DFT results

hexagonal Ba3Ir2O9Y (space group P63/mmc), (0001) facet, half a plane of Y termination above BaO3
functional: DFT-r2SCAN
E_surf: 1.53 J m⁻²

cubic O3Y2, fluorine replacing oxygen paired with silicon replacing yttrium
functional: DFT-HSE06
charge-state transition level (-/2-) referenced to the VBM: 5.32 eV
charge-state transition level (-/2-) under the CBM: 0.34 eV

BaTi4O9 (space group Pmmn), N on O's site, site 4e at 0.25 0.6 0.94
functional: r2SCAN with HSE06 band edges
number of unpaired electrons in the +2 charge state: 1
number of unpaired electrons in the +1 charge state: 0.00
number of unpaired electrons in the -1 charge state: 0.00

α-La2O9W2, lanthanum diffusion via vacancies, ion charge: 3, path: the easiest
functional: HSE06 on a learned potential's paths
Em: 2.88 eV

rhombohedral InPb8Rb5 (space group R-3m), (0001) facet, half a plane of Rb termination above Pb
functional: DFT-r2SCAN
E_surf: 0.15 J m⁻²

orthorhombic MoO3 (space group Pna21), oxygen interstitial
functional: r2SCAN with HSE06 band edges
zero-phonon line for hole capture in charge state 0: 1.88 eV
Franck-Condon shift dFC for capture of a hole by a center of charge 0: 1.20 eV
avg. phonon energy (h⁺ capture at q = 0): 54 meV
lower bound on the Huang–Rhys factor S for hole capture in charge state 0: 22.1
classical activation energy for non-radiative capture of a hole by the defect with charge 0: 0.10 eV
Eem (radiative h⁺ capture, initial charge 0): 0.68 eV

tetragonal AsGa4Sb3 (space group I-42m), (101) facet, half a plane of As termination above Ga, from the bulk band edges
functional: r2SCAN+rVV10
electron affinity: 4.16 eV

orthorhombic RbOH·H2O (space group Cmc21), strontium replacing rubidium
functional: DD-RSH-CAM
charge-state transition level (+/-) referenced to the VBM: 8.63 eV
charge-state transition level (+/-) under the CBM: 0.56 eV

monoclinic K4Na2O15Si6 (space group C2/c), oxygen vacancy, at (0.14, 0.11, 0.62), Wyckoff 8f, defect E_form minimized over allowed chemical potentials
functional: r2SCAN with HSE06 band edges
remark: further charges may be stable
midgap formation energy: 0.56 eV

HfTaN (space group P4/nmm), (101) surface, ending in Hf over Ta
functional: DFT-r2SCAN
E_surf: 2.75 J m⁻²

rhombohedral F6MnSr (space group R-3), (0001) facet, half a plane of Sr termination above 3 F
functional: r2SCAN+U
E_surf: 0.48 J m⁻²

cubic perovskite CaCsF3, erbium replacing calcium, in the growth environment that most promotes this defect
functional: r2SCAN with HSE06 band edges
remark: further charges may be stable
midgap formation energy: -2.60 eV